(110) surface of germanium with every outermost atom terminated by a single hydrogen atom, etch step (*Ge)(*GeH)2Ge• + CF3I(g) → (*Ge)(*GeH)2GeI + CF3(g) (the dangling bond taking I from CF3I), 1.36 nm² cell; r²SCAN+rVV10; length of the new Ge-I bond in the product 2.57 Å